Simulation summary

Task: estimate the HISS result for Al6Pt3NbTa2 (space group Cmmm) (remark: doubtful: the cell and its end members may not have kept one structure).
Answer: ΔE_mix vs. P4/mmm NbPtAl2 and P4/mmm TaPtAl2 0.675 meV atom⁻¹